Simulation summary

## antifluorite Rb2O
G0W0 from r2SCAN results
least direct gap by G0W0 from r2SCAN: 3.79 eV
excess of the least direct gap over the band gap by G0W0 from r2SCAN: 0.67 eV

## monoclinic SnH4 (No. 15)
DFT-r2SCAN results
volume: 16.4 Å³/atom

## Ra2AlSeBr5 (Cc)
r2SCAN+rVV10 results
net moment: 0.00 μB/atom

## cubic MnFe2Co (No. 225)
DFT-r2SCAN results
net moment: 2.70 μB/atom